Simulation summary

Q: What does a collision-limit estimate on PBE0-D3(BJ) give for the gas-phase reaction Os(PF3)4 → Os(PF3)3 + PF3 (remark: not checked against measurements; a ground state's spin is unsure)?
A: The log10 of an upper bound on the high-pressure rate constant in s⁻¹ (200 °C) is -5.6, the log10 of an upper bound on the high-pressure rate constant in s⁻¹ (300 °C) is -1.2 and the log10 of an upper bound on the high-pressure rate constant in s⁻¹ (400 °C) is 1.9.

Task: estimate the a collision-limit estimate on PBE0-D3(BJ) result for the gas-phase reaction TaF2 → TaF + F (remark: not checked against measurements; a ground state's spin is unsure; spin-orbit coupling is treated only roughly).
Answer: log10 of an upper bound on the high-pressure rate constant in s⁻¹ (200 °C) -57.1, log10 of an upper bound on the high-pressure rate constant in s⁻¹ (300 °C) -44.3 and log10 of an upper bound on the high-pressure rate constant in s⁻¹ (400 °C) -35.4

Task: estimate the a collision-limit estimate on ωB97M-V//PBE0-D3(BJ) result for the gas-phase reaction BCl2(NEt2) → BCl(NEt2) + Cl (remark: not checked against measurements).
Answer: log10 of an upper bound on the high-pressure rate constant in s⁻¹ (200 °C) -38.9, log10 of an upper bound on the high-pressure rate constant in s⁻¹ (300 °C) -29.0 and log10 of an upper bound on the high-pressure rate constant in s⁻¹ (400 °C) -22.1

Task: estimate the a collision-limit estimate on ωB97M(2)//PBE0-D3(BJ) result for the gas-phase reaction Ta(NEt)F3 → Ta(NEt)F2 + F (remark: not checked against measurements).
Answer: log10 of an upper bound on the high-pressure rate constant in s⁻¹ (200 °C) -50.8, log10 of an upper bound on the high-pressure rate constant in s⁻¹ (300 °C) -38.9 and log10 of an upper bound on the high-pressure rate constant in s⁻¹ (400 °C) -30.5

Q: What does a collision-limit estimate on CCSD(T)//PBE0-D3(BJ) give for the gas-phase reaction Ge(iPr)4 → Ge(iPr)3 + iPr (remark: not checked against measurements)?
A: The log10 of an upper bound on the high-pressure rate constant in s⁻¹ (200 °C) is -12.1, the log10 of an upper bound on the high-pressure rate constant in s⁻¹ (300 °C) is -6.3 and the log10 of an upper bound on the high-pressure rate constant in s⁻¹ (400 °C) is -2.2.

Q: What does a collision-limit estimate on PBE0-D3(BJ) give for the gas-phase reaction GeH2(NHMe2) → GeH2 + HNMe2 (remark: not checked against measurements)?
A: The log10 of an upper bound on the high-pressure rate constant in s⁻¹ (200 °C) is 4.2, the log10 of an upper bound on the high-pressure rate constant in s⁻¹ (300 °C) is 6.5 and the log10 of an upper bound on the high-pressure rate constant in s⁻¹ (400 °C) is 8.1.

Task: estimate the a collision-limit estimate on r2SCAN-D4//PBE0-D3(BJ) result for the gas-phase reaction NbEtCl4 → NbCl4 + Et (remark: not checked against measurements).
Answer: log10 of an upper bound on the high-pressure rate constant in s⁻¹ (200 °C) 3.4, log10 of an upper bound on the high-pressure rate constant in s⁻¹ (300 °C) 6.2 and log10 of an upper bound on the high-pressure rate constant in s⁻¹ (400 °C) 8.1

Q: What does a collision-limit estimate on r2SCAN-D4//PBE0-D3(BJ) give for the gas-phase reaction BF2Cl → BF2 + Cl (remark: not checked against measurements)?
A: The log10 of an upper bound on the high-pressure rate constant in s⁻¹ (200 °C) is -38.1, the log10 of an upper bound on the high-pressure rate constant in s⁻¹ (300 °C) is -28.5 and the log10 of an upper bound on the high-pressure rate constant in s⁻¹ (400 °C) is -21.7.

Task: estimate the a collision-limit estimate on PBE0-D3(BJ) result for the gas-phase reaction Cu(EtCp)2 → Cu(EtCp) + EtCp (remark: not checked against measurements; the functionals disagree widely).
Answer: log10 of an upper bound on the high-pressure rate constant in s⁻¹ (200 °C) -3.6, log10 of an upper bound on the high-pressure rate constant in s⁻¹ (300 °C) 0.6 and log10 of an upper bound on the high-pressure rate constant in s⁻¹ (400 °C) 3.5

Q: What does a collision-limit estimate on ωB97M(2)//PBE0-D3(BJ) give for the gas-phase reaction InF3(py) → InF3 + pyridine (py: pyridine) (remark: not checked against measurements)?
A: The log10 of an upper bound on the high-pressure rate constant in s⁻¹ (200 °C) is -0.1, the log10 of an upper bound on the high-pressure rate constant in s⁻¹ (300 °C) is 2.9 and the log10 of an upper bound on the high-pressure rate constant in s⁻¹ (400 °C) is 5.0.

Task: estimate the a collision-limit estimate on PBE0-D3(BJ) result for the gas-phase reaction WOF4 → WOF3 + F (remark: not checked against measurements).
Answer: log10 of an upper bound on the high-pressure rate constant in s⁻¹ (200 °C) -39.5, log10 of an upper bound on the high-pressure rate constant in s⁻¹ (300 °C) -29.4 and log10 of an upper bound on the high-pressure rate constant in s⁻¹ (400 °C) -22.3

Task: estimate the a collision-limit estimate on ωB97M(2)//PBE0-D3(BJ) result for the gas-phase reaction Ir(C5Me5)(chd) → Ir(chd) + C5Me5 (chd: 1,3-cyclohexadiene) (remark: not checked against measurements).
Answer: log10 of an upper bound on the high-pressure rate constant in s⁻¹ (200 °C) -40.1, log10 of an upper bound on the high-pressure rate constant in s⁻¹ (300 °C) -29.3 and log10 of an upper bound on the high-pressure rate constant in s⁻¹ (400 °C) -21.7

Task: estimate the a collision-limit estimate on r2SCAN-D4//PBE0-D3(BJ) result for the gas-phase reaction Ru(CO)4(PEt3) → Ru(CO)4 + PEt3 (remark: not checked against measurements).
Answer: log10 of an upper bound on the high-pressure rate constant in s⁻¹ (200 °C) -3.0, log10 of an upper bound on the high-pressure rate constant in s⁻¹ (300 °C) 1.0 and log10 of an upper bound on the high-pressure rate constant in s⁻¹ (400 °C) 3.8

Task: estimate the a collision-limit estimate on ωB97M-V//PBE0-D3(BJ) result for the gas-phase reaction Ti(MeCp)Cl3 → Ti(MeCp)Cl2 + Cl (remark: not checked against measurements).
Answer: log10 of an upper bound on the high-pressure rate constant in s⁻¹ (200 °C) -19.2, log10 of an upper bound on the high-pressure rate constant in s⁻¹ (300 °C) -12.8 and log10 of an upper bound on the high-pressure rate constant in s⁻¹ (400 °C) -8.4

Q: What does a collision-limit estimate on r2SCAN-D4//PBE0-D3(BJ) give for the gas-phase reaction Si(OMe)3(StBu) → Si(OMe)3 + StBu (remark: not checked against measurements)?
A: The log10 of an upper bound on the high-pressure rate constant in s⁻¹ (200 °C) is -21.1, the log10 of an upper bound on the high-pressure rate constant in s⁻¹ (300 °C) is -13.9 and the log10 of an upper bound on the high-pressure rate constant in s⁻¹ (400 °C) is -8.9.

Task: estimate the a collision-limit estimate on PBE0-D3(BJ) result for the gas-phase reaction [Sc(iPr)3]2 → 2 Sc(iPr)3 (remark: not checked against measurements).
Answer: log10 of an upper bound on the high-pressure rate constant in s⁻¹ (200 °C) 0.0, log10 of an upper bound on the high-pressure rate constant in s⁻¹ (300 °C) 3.7 and log10 of an upper bound on the high-pressure rate constant in s⁻¹ (400 °C) 6.3

Task: estimate the a collision-limit estimate on ωB97M(2)//PBE0-D3(BJ) result for the gas-phase reaction [La(OH)3]2 → 2 La(OH)3 (remark: not checked against measurements).
Answer: log10 of an upper bound on the high-pressure rate constant in s⁻¹ (200 °C) -6.2, log10 of an upper bound on the high-pressure rate constant in s⁻¹ (300 °C) -1.8 and log10 of an upper bound on the high-pressure rate constant in s⁻¹ (400 °C) 1.3

Task: estimate the a collision-limit estimate on r2SCAN-D4//PBE0-D3(BJ) result for the gas-phase reaction [AlH2Et]2 → 2 AlH2Et (remark: not checked against measurements).
Answer: log10 of an upper bound on the high-pressure rate constant in s⁻¹ (200 °C) 2.1, log10 of an upper bound on the high-pressure rate constant in s⁻¹ (300 °C) 5.2 and log10 of an upper bound on the high-pressure rate constant in s⁻¹ (400 °C) 7.4

Q: What does a collision-limit estimate on ωB97M-V//PBE0-D3(BJ) give for the gas-phase reaction TiF4(NH3) → TiF4 + NH3 (remark: not checked against measurements)?
A: The log10 of an upper bound on the high-pressure rate constant in s⁻¹ (200 °C) is 8.7, the log10 of an upper bound on the high-pressure rate constant in s⁻¹ (300 °C) is 10.1 and the log10 of an upper bound on the high-pressure rate constant in s⁻¹ (400 °C) is 11.1.

Task: estimate the a collision-limit estimate on ωB97M(2)//PBE0-D3(BJ) result for the gas-phase reaction Cu(hfac)2 → Cu(hfac) + hfac (hfac: hexafluoroacetylacetonato) (remark: not checked against measurements).
Answer: log10 of an upper bound on the high-pressure rate constant in s⁻¹ (200 °C) -10.4, log10 of an upper bound on the high-pressure rate constant in s⁻¹ (300 °C) -4.8 and log10 of an upper bound on the high-pressure rate constant in s⁻¹ (400 °C) -0.9

Q: What does a collision-limit estimate on ωB97M-V//PBE0-D3(BJ) give for the gas-phase reaction Ir(iPr-amd)(cod) → Ir(cod) + iPr-amd (cod: 1,5-cyclooctadiene, iPr-amd: N,N'-diisopropylacetamidinato) (remark: not checked against measurements)?
A: The log10 of an upper bound on the high-pressure rate constant in s⁻¹ (200 °C) is -30.0, the log10 of an upper bound on the high-pressure rate constant in s⁻¹ (300 °C) is -20.9 and the log10 of an upper bound on the high-pressure rate constant in s⁻¹ (400 °C) is -14.5.

Task: estimate the a collision-limit estimate on PBE0-D3(BJ) result for the gas-phase reaction Bi(NiPr2)3 → Bi(NiPr2)2 + NiPr2 (remark: not checked against measurements).
Answer: log10 of an upper bound on the high-pressure rate constant in s⁻¹ (200 °C) 5.4, log10 of an upper bound on the high-pressure rate constant in s⁻¹ (300 °C) 8.2 and log10 of an upper bound on the high-pressure rate constant in s⁻¹ (400 °C) 10.2

Task: estimate the a collision-limit estimate on ωB97M(2)//PBE0-D3(BJ) result for the gas-phase reaction BCl2(iPr-amd) → BCl2 + iPr-amd (iPr-amd: N,N'-diisopropylacetamidinato) (remark: not checked against measurements).
Answer: log10 of an upper bound on the high-pressure rate constant in s⁻¹ (200 °C) -38.4, log10 of an upper bound on the high-pressure rate constant in s⁻¹ (300 °C) -28.1 and log10 of an upper bound on the high-pressure rate constant in s⁻¹ (400 °C) -20.8

Task: estimate the a collision-limit estimate on PBE0-D3(BJ) result for the gas-phase reaction SiHMe3 → SiHMe2 + Me (remark: not checked against measurements).
Answer: log10 of an upper bound on the high-pressure rate constant in s⁻¹ (200 °C) -21.7, log10 of an upper bound on the high-pressure rate constant in s⁻¹ (300 °C) -14.6 and log10 of an upper bound on the high-pressure rate constant in s⁻¹ (400 °C) -9.7